Computed values

tetragonal Ti5Si4(001)/cubic RbCl(100) interface by r2SCAN+rVV10 with HSE06 band edges (remark: this method failed a lab check: a barrier's change between two metals on one substrate) → n-type barrier height 0.922 eV, p-type barrier height 5.37 eV
TiS2/ML Sb2Te3 junction by r2SCAN+rVV10 → work per unit area to rigidly separate the interface 0.294 J/m2, sheet-to-surface distance 3.28 Å, contact work function 5.92 eV, vacuum level (VL) shift due to the added sheet -0.920 eV